{"compound": "mercury selenide (HgSe)", "space_group": "Pmn2_1, No. 31", "system": "(110) facet, 7.8 Å thick film", "method": "sX-LDA", "remark": "doubtful: it includes the strain energy of another functional's geometry", "surface energy per unit area [J/m^2]": 0.10}
{"compound": "LaH2Cl", "system": "neutral vacant lanthanum site in a sheet, supercell size: 72 atoms", "method": "HSE06 hybrid DFT", "total spin moment m_s of the cell [Bohr magnetons]": 1, "max. atomic spin moment m_s [Bohr magnetons]": 0.042}
{"compound": "Ga4TeS3", "space_group": "Cm, No. 8", "system": "two-dimensional structure, 2-layer", "method": "TASK", "remark": "doubtful", "CBM depth below vacuum [eV]": 2.85}
{"compound": "BaIn2Ga", "space_group": "Amm2, No. 38", "system": "(010) facet, 12.6 Å thick film", "method": "HSEsol", "vacuum work function [eV]": 3.43}